First-principles data

crystal & system & functional & remark & (0/+1) donor level above the valence band [eV] & (0/+1) donor level below the conduction band [eV] & (−1/0) acceptor level above the valence band [eV] & (−1/0) acceptor level below the conduction band [eV] & (−2/−1) double acceptor level above the valence band [eV] & (−2/−1) double acceptor level below the conduction band [eV] & experiment \\
\hline
cubic diamond (carbon) & substitutional Ni impurity (Ni$_{C}$) & r2SCAN with HSE06 band edges & less sure for a partly filled d or f shell; the host's gap may be too narrow; this method missed its lab check & 1.78 & 3.52 & 2.72 & 2.58 & 4.86 & 0.44 & C (diamond, Fd-3m): defect level above the valence band 3 eV (for Ni, substitutional Ni, 0/- transition (acceptor), photo-EPR) \\